DFT results

r²SCAN run on tetragonal IrIn2 (I4/mcm, tetragonal), (101) surface, 8.5 Å thin film finished: calculated energy band gap = 0.00 eV
optB88-vdW run on RbO8 (C2/m), neutral Rb vacancy, 36-atom cell (remark: doubtful: the average over energy may be far from the value at the Fermi level itself, and can even change the other way) finished: D(E) averaged from about 0.4 eV below to about 0.4 eV above EF = 0.329 states/eV per atom
PBEsol run on hexagonal AgCuFe2O4 (P-6m2, hexagonal), Mn on the Ag site, 1 out of 4 (remark: doubtful: it relaxed to a cell whose proportions differ from the given one's by over 8%) finished: ΔE_sub = -0.24 eV
vdW-DF3-opt2 run on tetragonal Ba2NiH4 (I4/mmm, tetragonal) finished: volume per atom = 16.7 A^3/atom
HSE06 run on In3Al2P5 (C2) finished: cell parameter a = 12.76 Å, unit-cell edge length b = 5.723 Å, length of lattice vector c = 9.027 Å, β angle of the conventional unit cell = 134.9 degrees
PBEsol+DMFT run on C15b MgYNi4, neutral antisite Ni on the Y sublattice, 24 atoms per supercell finished: maximum long-time d-shell magnetic moment in the paramagnetic phase = 0.314 μB, largest instantaneous d-electron local moment = 1.009 μB
r²SCAN run on scheelite-type HfGeO4, As on the O site, 1 out of 16 finished: calculated largest energy gap near the Fermi level = 1.730 eV, calculated energy gap between occupied and unoccupied states = 0.514 eV
HISS run on orthorhombic Mg5Rh6Bi (Cmmm, orthorhombic), (010) surface, 13.2 Å thin film finished: D(E) averaged from about 0.2 eV below to about 0.2 eV above EF = 0.284 states/eV per atom
N12 run on rhombohedral TlTaF6 (R-3, rhombohedral), neutral Tl vacancy defect, 32-atom simulation cell, with respect to the elemental phases (remark: doubtful: it includes the strain energy of another functional's geometry) finished: E_f = 4.52 eV
r²SCAN run on scheelite-type NdAsO4 finished: maximum local spin moment = 2.922 μB
HSE06 run on CsCdInP2 (C2/m) finished: cell parameter a = 14.06 Å, unit-cell edge length b = 4.355 Å, length of lattice vector c = 10.26 Å, ρ = 4.517 g/cm3, average nearest-neighbor distance ⟨dNN⟩ = 2.794 Å, β angle of the conventional unit cell = 98.99 degrees
HISS run on orthorhombic Ni2Cu5 (Immm, orthorhombic) finished: calculated energy band gap = 0.00 eV
BLYP run on tetragonal SrNbIr2Al (I-4m2, tetragonal), neutral interstitial Ir, 25 atoms per supercell finished: D(E) averaged from about 0.4 eV below to about 0.4 eV above EF = 0.667 states/eV per atom
HSE06 run on monoclinic Fe6CoPtNi4 (Cm, monoclinic), neutral antisite Ni on the Fe sublattice (site 2 of 6), 36-atom simulation cell, with respect to the elemental phases (remark: doubtful: it includes the strain energy of another functional's geometry) finished: E_f = -0.37 eV
r²SCAN run on Pb5STe4 (R-3m) finished: E_form = -0.53 eV per atom
MS2 run on monoclinic LiSnBr3 (P21/m, monoclinic) (remark: doubtful: it includes the strain energy of another functional's geometry) finished: E_form = -1.15 eV per atom
r²SCAN run on orthorhombic IrNi5PtAg (I212121, orthorhombic) (remark: doubtful) finished: formation energy referenced to the P4/mmm phases of IrNi6Ag and IrPt6Ag = -18.38 meV/atom
r²SCAN run on trigonal K2NbCl6 (P-3m1, trigonal), (10-10) surface, 11.9 Å thin film finished: D(E) averaged from about 0.2 eV below to about 0.2 eV above EF = 1.206 states/eV per atom
r²SCAN run on rhombohedral Sc4HfAl2 (R-3m, rhombohedral), (10-11) surface, 4.1 Å thin film finished: workfunction = 3.41 eV
LDA run on rhombohedral Cu2SnBr6 (R-3, rhombohedral) finished: calculated energy band gap = 0.31 eV
TM run on IrCo11 (P-6m2) (remark: doubtful: it includes the strain energy of another functional's geometry) finished: E_form = 0.05 eV per atom
HSE06 run on monoclinic Ta2NbWSi8 (P2/m, monoclinic), Hf on the Ta site (site 2 of 2), 1 out of 8 (remark: doubtful) finished: D(E) averaged from about 0.4 eV below to about 0.4 eV above EF = 0.210 states/eV per atom
HSE06 run on hexagonal Ca3Pd2Ga3Ge (P-62m, hexagonal), (10-10) surface, 6.3 Å thin film (remark: doubtful: it includes the strain energy of another functional's geometry) finished: γ_surf = 0.91 J/m^2
r²SCAN run on monoclinic Bi3InSe6 (P21/m, monoclinic), Br on the Se site (site 2 of 6), 1 out of 24 finished: cell parameter a = 12.48 Å, unit-cell edge length b = 4.215 Å, length of lattice vector c = 12.67 Å, mean dopant–neighbour distance over the 4 closest atoms = 3.165 Å, relative change in mean atomic volume = 0.584 %